Simulation summary

Crystal & Case & Functional & Remark & d_min(Si–O) [Å] & Largest bond length d(Si–O) [Å] & d(Si–O_ads) [Å] \\
\hline
a-SiO2 (4.1 Si-CH3/nm²) & surface Si atom (bonded to 3 O, and to O of the adsorbate; 1.5 Å below the adsorbate-free surface's top heavy atom) beside reacted acetone (turned into C4H9O (with CH3 from the slab, on Si)), adsorbed at a surface density of 0.69 × 10¹⁴ per cm² & r²SCAN+rVV10 & one small patch, and a learned potential made the glass; other products may be lower & 1.62 & 1.66 & 1.62 \\